DFT results

Compound, Space group, System, Method, Remark, Result
crystalline LiF, Fm-3m, etch reaction LiF(s) + HCOOH(g) → Li(HCOO)(g) + HF(g), RPBE//r2SCAN+rVV10, only r2SCAN+rVV10 has a lab check's verdict, ΔE_overall per atom removed 1.98 eV
pristine (100) surface of TiN, -, "reaction Ru(EtCp)2 → C14H17Ru* + H* (by C-H scission, on the surface's metal atoms; Ru(EtCp)2 = bis(ethylcyclopentadienyl)ruthenium) at a full inhibitor layer of acetylacetone (enol) (bound by Hacac → C5H7O2* + ½ H2; 3.4 per nm²), less one molecule per cell,, 1.78 nm² cell", r2SCAN+rVV10, not checked against measurements; its electronic state is in doubt, "transition-state level, with the zero of energy at the separated reactants 1.33 eV; activation barrier relative to the adsorbed state 1.95 eV; TS energy on the inhibited surface relative to that on the uninhibited surface, each at its best site 1.00 eV"
bare Ru(0001), -, "reaction [C2H5O]* + RuCp2 → C5H5* + [C2H5O]Ru(C5H5) (RuCp2 = bis(cyclopentadienyl)ruthenium) at a full inhibitor layer of ethanol (bound by EtOH → C2H5O* + ½ H2; 5.7 per nm²), 1.57 nm² cell", optB88-vdW//r2SCAN+rVV10, not checked against measurements, overall energy change of reaction from isolated reactants to isolated products 1.57 eV
N2O adsorbed on the clean NiAl(110) surface, -, "coverage 1.08 per nm², intact", rev-vdW-DF2, "at best metastable, as a reacted form is lower in r2SCAN+rVV10", shortest bond from adsorbate O to surface Al 1.83 Å